[r2SCAN on r2SCAN+rVV10 geometries] uncovered (111) face of platinum, surface Pt atom (bonded to 9 Pt, and to Al of the adsorbate; 0.1 Å above the adsorbate-free surface's top heavy atom; one of 2 alike) beside the adsorbed product of the step AlCl3 → AlCl2* + Cl*, adsorbed at an areal density of 0.94/nm² (remark: the program warned about the relaxation's electronic state; the product may have lower forms): ground-state Bader charge of Pt = -0.48 e, Bader charge of Pt with the core hole (hole charge included) = -0.36 e